{"compound": "NiFe₄Ti₅", "space_group": "P4/mmm, no. 123", "method": "DFT (r2SCAN)", "interband ε2 at 3 eV": 24, "interband ε2 at 5 eV": 12}